crystal & space group & system & theory & remark & ΔE_sub [eV] \\
\hline
Hf₂ZrCN₂ & I4/mmm, tetragonal & molybdenum substituting for zirconium, substituted fraction x = 1/5 & DFT (PBEsol) & - & 2.2 \\
RuCuAl₁₂ & Amm2, orthorhombic & zinc substituting for aluminum (next to 9 Al and 2 Ru), substituted fraction x = 1/48 & DFT (PBE) & doubtful: it includes the strain energy of another functional's geometry & 0.2 \\
ordered Na₀.₅Li₀.₅Ta₀.₅Nb₀.₅O₃ & R3, rhombohedral & lead substituting for lithium, substituted fraction x = 1/4 & DFT (r2SCAN) & doubtful & 3.6 \\
ordered Ba₀.₅Sr₀.₅ & Pm3̄m, cubic & europium substituting for barium, substituted fraction x = 1/16 & DFT (PBE) & - & 0.1 \\
B3 MgSe & - & indium substituting for magnesium, substituted fraction x = 1/27 & DFT (PBE) & doubtful: it includes the strain energy of another functional's geometry & 2.4 \\
Cd3HgSeTe3 & R3m & Cl substituting for Se, 1 in 4 & PET-OMAD-S (machine-learned potential) & - & -0.3 \\
C15 ZrV₂ & Fd3̄m, cubic & hafnium substituting for zirconium, substituted fraction x = 1/8 & DFT (r2SCAN) & doubtful: it includes the strain energy of another functional's geometry & -0.1 \\
α-Ta & - & substitutional vanadium impurity, substituted fraction x = 1/32 & DFT (PBE) & doubtful & 0.2 \\
InAl₂Sb₃ & P1, triclinic & germanium substituting for aluminum (site 4 of 4), substituted fraction x = 1/8 & LAK & doubtful: it includes the strain energy of another functional's geometry & 1.2 \\
In₂AlAs₂Sb & Imm2, orthorhombic & germanium substituting for indium (next to 4 As), substituted fraction x = 1/10 & DFT (PBE) & doubtful: it includes the strain energy of another functional's geometry & 0.7 \\
La4BiSb3 & Pm-3m & Sn substituting for Bi, 1 in 4 & MACE-MPA-0 (machine-learned potential) & - & 1.0 \\
face-centered cubic Ag & - & substitutional copper impurity, substituted fraction x = 1/27 & DFT (r2SCAN) & - & 0.4 \\